- interstitial O2 in amorphous In-Ga-O (In:Ga = 1:1), mean over sites beside voids: DFT-r2SCAN (remark: a learned potential made the glass; not checked against measurements; only 4 of 8 sites gave a value; it may sooner change its charge at most sites; a lower hop is often missed; one hop doesn't show how mobile it is; the sites that gave a value needn't be typical) lowest barrier for an elementary O2 migration step at charge 0 2.42 eV
- single H substituting for one O in amorphous In–W oxide of composition In:W = 14:1, site-averaged: HISS (remark: a learned potential made the glass; not checked against measurements; only 4 of 12 sites gave a value; in r2SCAN it would probably ionise first at some sites) lowest single-hop barrier (charge +1, the O about the H rearrange) 0.59 eV
- interstitial H in amorphous In-Mg oxide (In:Mg = 5:1), mean over sites: HSE06 (relaxed in HSE06) (remark: a learned potential made the glass; not checked against measurements; in r2SCAN it would probably ionise first at some sites) min. hopping barrier (single hop), H moving among metals, charge state -1 0.69 eV
- a-In-Sn-O (In:Sn = 5:1) containing an H_i defect, local coordination 2 In, mean of 10 sites: DFT-HSE06 (remark: a learned potential made the glass; not checked against measurements; in r2SCAN it would probably ionise first at most sites; a larger cell would probably lower r2SCAN's barrier at some sites) min. hopping barrier (single hop), H moving among metals, charge state -1 0.78 eV
- oxygen interstitial (O_i) in a-In-Ga-Zn-O with In:Ga:Zn = 1:1:4, site-averaged: DFT-r2SCAN (remark: a learned potential made the glass; not checked against measurements; it may sooner change its charge at most sites; a lower hop is often missed) lowest single-hop barrier (charge 0, the O-O bond passes to another pair of O) 1.00 eV
- hydrogen interstitial (H_i) in a-In-Ga-Zn-O with In:Ga:Zn = 1:1:2, local coordination 2 Zn, mean of 6 sites: DFT-HSE06 (remark: a learned potential made the glass; not checked against measurements; in r2SCAN it would probably ionise first at some sites) min. hopping barrier (single hop), H moving among metals, charge state -1 0.86 eV
- an O vacancy holding one H in amorphous In-Al-Zn oxide (In:Al:Zn = 3:1:2), mean over sites: HSE06 (relaxed in HSE06) (remark: a learned potential made the glass; not checked against measurements; in r2SCAN it would probably ionise first at some sites) min. hopping barrier (single hop), H moving among metals, charge state +1 1.35 eV, Ea,min of the single hop from H on metal to hydroxyl, q = +1 1.00 eV
- hydrogen interstitial (H_i) in a-Ga-Sn-Zn-O with Ga:Sn:Zn = 1:2:4, site-averaged: HISS (remark: a learned potential made the glass; not checked against measurements) lowest single-hop oxygen-to-oxygen proton migration barrier, charge +1 0.81 eV, min. hopping barrier (single hop), H moving among metals, charge state -1 0.99 eV
- a-In-Zn-O (In:Zn = 1:1) containing an O_i defect, site-averaged: DD-PBE0 (remark: a learned potential made the glass; not checked against measurements; it may sooner change its charge at most sites; a lower hop is often missed; the sites that gave a value needn't be typical) lowest single-hop barrier (charge -2, the spare oxide ion moves on) 0.75 eV
- interstitial O in a-InGaZnO4 at a reduced density of 4.75 g/cm³, site-averaged: DFT-HSE06 (remark: a learned potential made the glass; not checked against measurements; a lower hop is often missed) lowest single-hop barrier (charge -2, the spare oxide ion moves on) 0.73 eV
- a-Ga-Zn-O (Ga:Zn = 1:5) containing an F_i defect, site-averaged: HSE06 (relaxed in HSE06) (remark: a learned potential made the glass; not checked against measurements; a lower hop is often missed; one hop doesn't show how mobile it is) lowest Em for one F hop, q = -1 0.80 eV
- H interstitial defect in a-In-Ga-Sn-Zn-O (In:Ga:Sn:Zn = 2:1:1:2 at.), local coordination 2 Zn, mean of 3 sites: DFT-HSE06 (remark: a learned potential made the glass; not checked against measurements; in r2SCAN it would probably ionise first at some sites) min. hopping barrier (single hop), H moving among metals, charge state -1 0.92 eV